DFT results

At the r2SCAN level, tetragonal Pd6PtGeTe2 (space group I4mm, No. 107) shows a formation energy of -0.25 eV per atom.
According to r2SCAN, Mg4Zn3O7 (space group Cmmm) has a volume of 9.5 Å³ per atom.
At the r2SCAN level, a (10-11) slab of hexagonal NaAl3 (space group P6_3/mmc, No. 194) shows a surface energy of 0.69 J/m².
According to a search for surface states (r2SCAN), rhombohedral NdAgO2 (space group R-3m, No. 166) (remark: 4f levels left out) has a computed part of the gap that surface states fill of 0.27 eV, a computed reach of filled surface states into the gap of 0.27 eV and a computed reach of empty surface states into the gap of 0.00 eV.
According to r2SCAN, the (001) surface of Th2Ir2Pt4Ga (space group C2/m) has an adsorption energy of CH3 by r2SCAN of 0.92 eV.
At the HSE06, as a correction to r2SCAN+rVV10 level, a (001) slab of alpha-AgSO4 (space group C2/c, No. 15) shows an ionisation energy by HSE06 of 8.12 eV and an electron affinity by HSE06 at the most stable face of 6.25 eV.
At the r2SCAN+rVV10 level, trigonal RaPb2TeSe2 (space group P-3m1, No. 164) shows a shear modulus of 24 GPa and a Young's modulus of 60 GPa.
At the r2SCAN level, Cu2MgTiO4 (space group C2/c) shows a net magnetic moment of 0.00 μB per atom.